DFT results

scandium copper tin sulfide ScCuSnS₃ (No. 36), neutral S vacancy (next to 1 Cu, 2 Sc and 1 Sn), 36-site supercell, all Δμ = 0 relative to the elemental phases by r2SCAN+D3(BJ)-ATM+SOC (remark: doubtful: it includes the strain energy of another functional's geometry) -> formation energy 3.42 eV
gallium aluminum antimonide Ga₂Al₃Sb₅ (No. 119), neutral Ga vacancy, 30-site supercell, all Δμ = 0 relative to the elemental phases by r²SCAN -> formation energy 2.91 eV